Calculated properties

HISS run on an O vacancy with added F near the interface of amorphous ZrO2 on amorphous Al2O3, 0.1 Å into the amorphous Al2O3 from interface 1 (remark: one site in one model; the same calculation in HSE06 missed its lab check) finished: (+2/+1) charge transition level above the a-ZrO2 VBM = 1.03 eV
hybrid DFT (HSE06) run on interstitial O near the a-ZrO2/a-SiO2 interface, d = 0.4 Å into a-ZrO2 (interface 1), coordination 1 O + 1 Zr for charge +2 and 1 Si + 1 Zr for charge -2 (remark: one site in one model; a metastable level; includes a wider rearrangement of the stack; not converged with the cell's size; this method missed its lab check) finished: (+1/-2) charge transition level above the a-ZrO2 VBM = 1.34 eV, (0/-1) charge transition level above the a-ZrO2 VBM = 1.57 eV, EC − Et (0/-1, a-ZrO2) = 3.49 eV, (0/-1) charge transition level above the a-SiO2 VBM = 2.34 eV, EC − Et (0/-1, a-SiO2) = 5.13 eV, (-1/-2) charge transition level above the a-ZrO2 VBM = 1.12 eV